DFT results

With DFT (LDA), we obtain for a sheet of MoReSe4 (on the lattice of MoReS4) a workfunction of 4.38 eV.
Calculations on an isolated sheet of WZrS4 with DFT (LDA) yield a workfunction of 6.35 eV.
Calculations on an isolated sheet of MoReS2Se2 with DFT (PBEsol) (remark: doubtful) yield a workfunction of 4.68 eV.
Calculations on an isolated sheet of TiSSe with DFT (r2SCAN) (remark: doubtful) yield a workfunction of 5.49 eV.